r²SCAN predicts that scandium monoselenide (ScSe) (P6<sub>3</sub>/mmc) has an enthalpy of formation of -1.81 eV per atom.

optB86b-vdW gives Pb<sub>2</sub>Bi (P-3m1) an enthalpy of formation of 0.04 eV per atom.

PBEsol gives NaCd<sub>4</sub>O<sub>4</sub> (I4/m) an enthalpy of formation of -0.99 eV per atom.

r²SCAN predicts that Sr<sub>3</sub>Ti<sub>2</sub>O<sub>6</sub> (Imm2) has an enthalpy of formation of -3.18 eV per atom.